First-principles data

crystal & symmetry & method & result \\
\hline
monoclinic K₄OsO₄ & C2/m & DFT (r2SCAN) & effective electron mass in the b direction 9.5 m_e; effective electron mass at 8° to the a direction 15 m_e; electron m* at 8° relative to the a–b plane normal 30 m_e \\
C5H4N2O2 & Pnma & r²SCAN+rVV10 & effective electron mass in the b direction 1.9 m_e; effective mass of electrons along the crystallographic a axis 2.1 m_e; electron effective mass along c 2.4 m_e \\
trigonal K₃Li₂RuF₉ & P3̄m1 & DFT (r2SCAN) & effective mass of electrons in the (001) plane 35 m_e \\
monoclinic Rb₂Nd₂ZrSe₆ & C2/m & r²SCAN+rVV10 & effective electron mass in the b direction 0.41 m_e; me* at 12° from the (100) plane normal 0.86 m_e; electron effective mass me* at 12° from c 1.8 m_e \\
trigonal Y₂SiI₂ & P3̄m1 & r²SCAN+rVV10 & effective mass of electrons in the (001) plane 0.23 m_e; electron effective mass along c 1.4 m_e \\
monoclinic LaAs₃S₆ & P2₁/m & r²SCAN+rVV10 & effective electron mass in the b direction 0.19 m_e; electron m* at 18° relative to the a–b plane normal 5.0 m_e; effective electron mass at 18° to the a direction 18 m_e \\
orthorhombic Zn₃BeO₄ & Pmn2₁ & DFT (r2SCAN) & electron effective mass along c 0.30 m_e; effective mass of electrons along the crystallographic a axis 0.30 m_e; effective electron mass in the b direction 0.31 m_e \\
monoclinic Na₃Gd(BO₃)₂ & P2₁/c & DFT (r2SCAN) & electron m* at 16° relative to the a–b plane normal 0.71 m_e; effective electron mass at 16° to the a direction 0.76 m_e; effective electron mass in the b direction 0.81 m_e \\